{"formula": "WOI_ads on tungsten (110)", "xc": "rev-vdW-DF2", "nearest-neighbour distance from adsorbate W to surface W [Å]": 2.56, "shortest I-W distance (adsorbate I, surface W) [Å]": 2.90, "shortest O-W distance (adsorbate O, surface W) [Å]": 1.99, "adsorbate W–I bond length [Å]": 2.75, "adsorbate W–O bond length [Å]": 1.87}